Simulation summary

We ran r2SCAN on HSE06 geometries on the Ge_Si-B_C associate in 4H-carborundum (4H polytype, charge +1, spin 1, on the hexagonal site of Si and the quasi-cubic site of C, about C1 symmetry, nucleus: C with 4 Si at 1.88 to 1.90 Å, 3.04 Å from the atom with the most spin) (remark: the ground state is unsure; in a test radical the isotropic part was over 25% off the all-electron value) and found that its ¹³C Fermi contact term a is 8.12 MHz and its b(¹³C) (where A∥ = a + 2b) is 3.55 MHz.
When the Mg_C-B_C associate in diamond (carbon) (charge 0, spin 1/2, about Cs symmetry, nucleus: C with 4 C at 1.50 to 1.56 Å, 1.5 Å from the atom with the most spin, mean of 2 alike) is calculated with r2SCAN on HSE06 geometries (remark: in a test radical the isotropic part was over 25% off the all-electron value), the ¹³C Fermi contact term a is -13.0 MHz and the b(¹³C) (where A∥ = a + 2b) is 2.47 MHz.